According to r2SCAN+rVV10, Zn<sub>4</sub>SbPI<sub>2</sub> (P2<sub>1</sub>) has a heat of formation of -0.32 eV atom⁻¹.